DFT results

Within GFN1-xTB (tight binding), tetragonal AsIn$_3$P$_2$ (I-4m2) is found to have a lowest optical phonon at the zone centre (negative if imaginary) of 36.88 cm⁻¹. tetragonal AlCuTi (I4mm) was studied in PET-OMat-S (machine-learned potential), where its lowest optical phonon at the zone centre (negative if imaginary) equals 182.7 cm⁻¹.